Calculated properties

Task: estimate the MACE-MPA-0 (machine-learned potential) result for Ba2TiPbO6 [Amm2].
Answer: volume 15.3 Å^3/atom